Simulation summary

r²SCAN+SOC predicts that Ag4Zn5Al(110) surface [P4/mmm, No. 123] (d_slab = 7.9 Å) (remark: doubtful: it includes the strain energy of another functional's geometry) has a surface formation energy of 1.07 J/m2.

HSE predicts that Lu5Ir2(001) surface [C2/c, No. 15] (d_slab = 10.4 Å) (remark: doubtful: it includes the strain energy of another functional's geometry) has a surface formation energy of 1.33 J/m2.

GGA-PBEsol gives chromium gallium carbide(11-20) surface [R-3m, No. 166] (d_slab = 4.3 Å) a surface formation energy of 2.66 J/m2.

PET-OMat-S+D3(BJ) (machine-learned potential) gives MoCr(001) surface [Fd-3m, No. 227] (d_slab = 12.0 Å) a surface formation energy of 3.88 J/m2.

GGA-PBEsol gives Ba2MgAu6Si(10-10) surface [R-3m, No. 166] (d_slab = 7.8 Å) a surface formation energy of 0.72 J/m2.

r²SCAN+D3(BJ) predicts that the (100) surface of In3Al2PAs4 [Imm2] (8.3 Å film) has a surface formation energy of 0.82 J/m2.

GGA-PBEsol gives the (010) surface of CuSbS [Pnma] (7.9 Å film) a surface formation energy of 0.44 J/m2.

r²SCAN+D3(BJ) predicts that the (100) surface of ScSbTe [I4/mmm] (10.3 Å film) has a surface formation energy of 0.86 J/m2.

PET-OMat-S (machine-learned potential) predicts that the (010) surface of Al3P2Sb [Imm2] (12.1 Å film) has a surface formation energy of 0.88 J/m2.

PET-OMat-S (machine-learned potential) gives Nb2Co3Zn2(0001) surface [R-3m, No. 166] (d_slab = 19.0 Å) a surface formation energy of 1.04 J/m2.

SOGGA predicts that the (100) surface of NbRu3 [I4/mmm] (5.8 Å film) (remark: doubtful: it includes the strain energy of another functional's geometry) has a surface formation energy of 3.32 J/m2.

r²SCAN predicts that TiNiSi-type MnCoGe(001) surface (d_slab = 3.5 Å) (remark: doubtful) has a surface formation energy of 1.84 J/m2.

GGA-PBEsol predicts that SrRuSb2(100) surface [P4/nmm, No. 129] (d_slab = 10.9 Å) has a surface formation energy of 1.08 J/m2.

optB88-vdW predicts that the (001) surface of CaNi4Sn6 [I-42m] (4.7 Å film) (remark: doubtful: it includes the strain energy of another functional's geometry) has a surface formation energy of 0.93 J/m2.

GGA-PBEsol predicts that La2Pd6Sn(10-11) surface [P-3m1, No. 164] (d_slab = 15.4 Å) has a surface formation energy of 1.22 J/m2.

GGA-PBEsol gives CsRbPdSe2(100) surface [Imm2, No. 44] (d_slab = 11.5 Å) a surface formation energy of 0.65 J/m2.

r²SCAN+rVV10+SOC predicts that the (11-20) surface of InAl3As3Sb [P3m1] (4.2 Å film) (remark: doubtful: it includes the strain energy of another functional's geometry) has a surface formation energy of 0.63 J/m2.

HSEsol gives NiAlGe(110) surface [F-43m, No. 216] (d_slab = 3.9 Å) (remark: doubtful: it includes the strain energy of another functional's geometry) a surface formation energy of 1.59 J/m2.

r²SCAN predicts that ordered AlAs0.25Sb0.75(11-20) surface [P3m1, No. 156] (d_slab = 6.4 Å) has a surface formation energy of 0.61 J/m2.

GGA-PBEsol gives ordered InAs0.2Sb0.8(11-20) surface [R-3m, No. 166] (d_slab = 4.2 Å) a surface formation energy of 0.38 J/m2.

r²SCAN+rVV10+SOC gives barium hexaboride(311) surface [Pm-3m, No. 221] (d_slab = 6.4 Å) (remark: doubtful: it includes the strain energy of another functional's geometry) a surface formation energy of 2.53 J/m2.

rMS-RPBEl predicts that AuInSn2(11-20) surface [R3m, No. 160] (d_slab = 6.5 Å) (remark: doubtful: it includes the strain energy of another functional's geometry) has a surface formation energy of 0.34 J/m2.

r²SCAN gives strontium stannate(11-20) surface [R-3c, No. 167] (d_slab = 5.8 Å) a surface formation energy of 1.18 J/m2.

LDA gives CaMgP(100) surface [I4/mmm, No. 139] (d_slab = 6.1 Å) a surface formation energy of 1.15 J/m2.

MACE-MPA-0 (machine-learned potential) gives H2V2O5(100) surface [C2/m, No. 12] (d_slab = 11.9 Å) a surface formation energy of 0.50 J/m2.

EAM (force field) predicts that TiW3(110) surface [Fm-3m, No. 225] (d_slab = 4.4 Å) has a surface formation energy of 2.14 J/m2.

PET-MAD-S 1.6 (machine-learned potential) gives Y6PtZn5(010) surface [Cmmm, No. 65] (d_slab = 22.3 Å) a surface formation energy of 1.17 J/m2.

r²SCAN+SOC predicts that the (100) surface of SrAuCuSi2 [I-4m2] (6.4 Å film) has a surface formation energy of 1.07 J/m2.

PET-OMAD-S (machine-learned potential) predicts that Y4N3(100) surface [I4/mmm, No. 139] (d_slab = 7.3 Å) has a surface formation energy of 0.93 J/m2.

GGA-PBEsol predicts that Na2LiCoH6(110) surface [Fm-3m, No. 225] (d_slab = 4.9 Å) has a surface formation energy of 0.59 J/m2.

AM05 predicts that Ag5Ga4(110) surface [I4/mmm, No. 139] (d_slab = 14.0 Å) (remark: doubtful: it includes the strain energy of another functional's geometry) has a surface formation energy of 0.64 J/m2.

r²SCAN+rVV10 predicts that SrNiGe2(11-20) surface [R-3m, No. 166] (d_slab = 4.0 Å) has a surface formation energy of 1.09 J/m2.